Computed values

tetragonal NiCo4RhIr2 [P4/mmm, No. 123]
functional: HSE06
magnetization M: 1.50 Bohr magnetons per atom

hexagonal GaNbMnC [P-6m2, No. 187]
functional: HSEsol
magnetization M: 0.78 Bohr magnetons per atom

hexagonal Cu4CoSr [P-6m2, No. 187]
functional: r2SCAN
magnetization M: 0.24 Bohr magnetons per atom

orthorhombic In2FeYb [Cmcm, No. 63]
functional: PBEsol+SOC
remark: 4f moments left out
magnetization M: 0.55 Bohr magnetons per atom

tetragonal Al3Co6MoHf2 [P4/mmm, No. 123]
functional: BEEF-vdW
magnetization M: 0.38 Bohr magnetons per atom

triclinic C14H20MnN2S10 [P-1, No. 2]
functional: PBEsol+SOC
magnetization M: 0.11 Bohr magnetons per atom

VBr3, 2D sheet
functional: HSE06
magnetization M: 0.50 Bohr magnetons per atom

monoclinic Cu8Co3 [C2/m, No. 12]
functional: PBEsol
magnetization M: 0.44 Bohr magnetons per atom